1. SnSc2Te4, two-dimensional structure: r²SCAN ionisation energy 5.34 eV
2. ordered W0.5Mo0.5Se2, two-dimensional structure: HSE06@PBE ionisation energy 5.34 eV
3. SnS, two-dimensional structure: GGA-PBE ionisation energy 4.63 eV
4. Bi2Sb4Te9, two-dimensional structure, strained +2% along both in-plane axes: GGA-PBE ionisation energy 5.22 eV
5. Ga2TeSe, sheet: HSE06@PBE (remark: doubtful) ionisation energy 5.51 eV
6. Mo3S5Te, two-dimensional structure: BLYP (remark: doubtful) ionisation energy 5.29 eV
7. HgGeSe2, two-dimensional structure: HSE (remark: doubtful: the step to a band edge, which was taken from another method's bands, may not hold here) ionisation energy 5.87 eV
8. HgVSe2S, two-dimensional structure, at the lattice parameters of HgPSe2S: GGA-PBE ionisation energy 5.25 eV
9. As, two-dimensional structure: r²SCAN (remark: doubtful: it relaxed to a cell whose proportions differ from the given one's by over 8%) ionisation energy 4.96 eV
10. ordered W0.75Mo0.25Te2, two-dimensional structure: r²SCAN ionisation energy 4.92 eV
11. GeTe, two-dimensional structure: GGA-PBE ionisation energy 4.26 eV
12. SnSe, two-dimensional structure: GGA-PBE ionisation energy 4.39 eV
13. AgP2BiSe6, two-dimensional structure, strained -1.5% along both in-plane axes: revPBE+D3(BJ) (remark: doubtful) ionisation energy 5.61 eV
14. BiSbS3, sheet: GGA-PBEsol ionisation energy 5.83 eV
15. ordered W0.5Mo0.5S2, two-dimensional structure: LDA ionisation energy 6.08 eV
16. BiSb3Se2Te4, two-dimensional structure: HSE06@PBE ionisation energy 5.33 eV
17. H2FeO2, two-dimensional structure: r²SCAN ionisation energy 1.26 eV
18. BiCl3, two-dimensional structure, at the lattice parameters of YCl3: HSE ionisation energy 8.48 eV
19. TlGaSSe, two-dimensional structure: GGA-PBEsol (remark: doubtful) ionisation energy 6.69 eV
20. HfPtSe4, sheet: GGA-PBE ionisation energy 5.25 eV
21. ordered W0.5Mo0.5Te2, two-dimensional structure, strained +2% along both in-plane axes: optB86b-vdW ionisation energy 5.04 eV
22. BiSbSe3, sheet, -1% uniaxial strain along a shortest lattice vector: GGA-PBE ionisation energy 5.66 eV
23. Sr3SO6, two-dimensional structure: LDA ionisation energy 4.56 eV
24. BiOI, two-dimensional structure, uniaxial strain εxx = +3%, x ∥ shortest lattice vector: PBE0@PBE ionisation energy 7.15 eV